Simulation summary

| crystal | case | method | remark | square root of the second central moment of the full EPR spectrum due to In, Ga and H hyperfine interactions [mT] | residual In, Ga and H hyperfine-induced ESR width without the dominant nucleus (SD of the full spectrum about its centre) [mT] | normalized participation ratio of the spin density (~170-atom cell) |
|---|---|---|---|---|---|---|
| amorphous InGaZnO4 (cooled at 270 K/ps) | O vacancy (charge +1; the missing O was bonded to 1 In, 1 Ga and 2 Zn; nearest metals Ga at 1.8 Å, In at 2.1 Å, Zn at 2.3 Å, Zn at 2.5 Å and In at 3.6 Å) | HSE06 on r2SCAN geometries | not checked against measurements; a learned potential made the glass; this form is never the stable one in HSE06 | 93.5 | 56.0 | 0.048 |